Simulation summary

Q: What does r2SCAN meta-GGA give for Ag2Th2N2TeSe [P4/nmm]?
A: The ρ is 9.01 g/cm³, the ΔE vs. competing phases is 23 meV atom⁻¹ and the E_coh per atom is 5.39 eV atom⁻¹.

Task: estimate the DFT (PBEsol) result for ScCo6In4Ga2 [P6/mmm] (remark: the magnetic order is undecided).
Answer: net magnetic moment μ 0.00 Bohr magnetons per atom

Q: What does r2SCAN meta-GGA give for Sn3UPm [Pmma, #51]?
A: The heat of formation is -0.55 eV atom⁻¹.

Task: estimate the r2SCAN meta-GGA result for NaAg(NO3)F [P212121].
Answer: net magnetic moment μ 0.00 Bohr magnetons per atom

Task: estimate the r²SCAN+U result for HoCr2O5 [P21/c] (remark: 4f moments left out).
Answer: net magnetic moment μ 0.00 Bohr magnetons per atom

Q: What does the RPA on formation and cohesion (on r²SCAN's orbitals) give for B19 IrW?
A: The E_f (RPA) is -0.31 eV atom⁻¹ and the cohesive energy E_coh from ACFDT-RPA is 8.15 eV atom⁻¹.

Q: What does r²SCAN+rVV10 give for the BaCs2Te2(010) surface [Ibam, #72]?
A: The ionization potential is 4.14 eV.

Q: What does DFT (PBEsol) give for Co2CrVSi2 [P21/m, #11]?
A: The ρ is 6.67 g/cm³, the ΔE vs. competing phases is 50 meV atom⁻¹ and the DOS at the Fermi level is 0.46 per eV per atom.